Simulation summary

We ran DFT (PBEsol) on ZnYGaSe$_{2}$Te$_{2}$ [No. 5] and found that its transverse sound velocity v$_{t}$ of the polycrystalline aggregate is 1.907 km/s and its Debye temperature from elastic constants is 207.5 K. When RbK4AgAs2 [R-3m] is calculated with MACE-MPA-0 (machine-learned potential), the lowest optical phonon frequency at Γ (imaginary shown as negative) is 43.67 cm⁻¹. When intermetallic V$_{3}$W$_{2}$ [No. 12] is calculated with DFT (PBEsol), the bulk modulus is 247 GPa. We ran PET-OMat-S (machine-learned potential) on ZrTa$_{2}$Mo$_{2}$C$_{5}$ (zirconium tantalum molybdenum carbide) [No. 12] and found that its bulk modulus is 272 GPa. When intermetallic FePtPdCo [No. 119] is calculated with DFT (PBEsol), the density of electronic states g(E) within roughly 0.2 eV on either side of the Fermi level is 0.731 states/eV per atom, the average electron speed at the Fermi level is 3.489 10⁵ m/s, the spin polarization near the Fermi level is -51.27 %, the maximum local spin moment is 2.965 μ_B and the m$_{L}$ (most magnetic element) is 0.074 μ_B. When ZrNbSe$_{2}$Te$_{2}$ [No. 164] (on the lattice of ZrTiSe2Te2) is calculated with r²SCAN+rVV10, the average nearest-neighbor distance is 2.762 Å and the avg. NN distance at the Nb site (6 neighbors) is 2.655 Å. When HfMnIr$_{2}$Co$_{2}$Ga$_{2}$ [No. 115] is calculated with DFT-LDA, the average volume per atom is 13 Å3/atom. When PbH$_{4}$ (lead hydride) [No. 217] is calculated with HSE06+D3 (remark: doubtful: two programs disagree under rev-vdW-DF2), the length of lattice vector a is 5.741 Å. When Eu$_{2}$NiCuAs$_{2}$ (europium nickel copper arsenide) [No. 187] is calculated with MACE-MPA-0 (machine-learned potential), the bulk modulus is 66 GPa. We ran DFT (r2SCAN) on intermetallic BaSr$_{2}$Ca$_{3}$ [No. 123] (-1% biaxial strain in the (100) plane) and found that its average volume per atom is 51 Å3/atom. When wurtzite-stannite Cu$_{2}$CdSiS$_{4}$ (at 5 GPa) is calculated with HSE12, the calculated minimum vertical band gap is 2.983 eV and the median optical transition energy is 7.495 eV. Experimentally, Cu2CdSiS4 (orthorhombic, Pmn21) at ambient pressure has a band gap of 2.45 eV. We ran revTPSS on BaZn$_{2}$As$_{2}$ (barium zinc arsenide) [No. 164] (+2% biaxial strain in the (0001) plane) and found that its lowest photon energy hν with α ≥ 10 μm⁻¹ is 1.450 eV, its optical reflectivity at a wavelength of 589 nm is 41.35 %, its n(589 nm) is 3.859, its extinction coefficient at 589 nm is 1.646, its n(193 nm) is 1.010 and its extinction coefficient at 193 nm is 2.251.